We ran PBEsol on r²SCAN geometries on Co on Cu's site at the top of the slip by 1/2[1-10] on (110) in Cu [Fm-3m] (remark: not checked against measurements) and found that its segregation energy at the site closest to the fault plane (negative = bound) is 0.130 eV and its minimum segregation energy among sites near the fault, negative if attractive is 0.006 eV.
We ran DFT (r2SCAN) on Sn_Si at the (111) CTB in SiC [F-43m] (ortho-twin, in the 0 charge state) (remark: not checked against measurements) and found that its segregation energy at the site closest to the fault plane (negative = bound) is -0.043 eV and its Δγ per 1% of sites (dilute random solution estimate) is 0.1 mJ/m².